With rev-vdW-DF2, we obtain for Ir(CO)3* → Ir(CO)2* + CO* on Ir(100) an Ir–C distance in the transition state, breaking bond of 2.49 Å, an absolute value of the transition-state imaginary frequency, frozen slab of 128 cm^-1, a transition-state net Bader charge of the adsorbate of -0.07 e and a zero-point energy correction to the forward activation energy of -0.01 eV.